First-principles data

According to GGA-PBEsol, the band of the rock of CH3 bonded to N (mixed with the antisymmetric deformation of CH3 bonded to N; the highest in wavenumber of 3 such; one mode per cell) at the reacting site before the step O-H* + (O)2Hf(C5H5)(NMe2)* → (O)3Hf(C5H5)* + HNMe2 (earlier: HfCp(NMe2)3 binds at O-H and loses NMe2 as HNMe2, then the grafted group loses NMe2 as HNMe2 to another O-H) on amorphous SiO₂ surface model (OH coverage = 4.1 nm⁻²) (1.5 nm² cell) (remark: not checked against measurements; one small patch, and a learned potential made the glass; rough, from few k-points) has an in-plane IR intensity per cell (x + y) of 29 km/mol.